The (1 1 0) surface plane of TaMn (space group Pm-3m) (t_film = 10.7 Å) was studied in optPBE-vdW, where its electronic DOS in a window of about ±0.2 eV centered on the Fermi energy equals 0.852 states/eV per atom.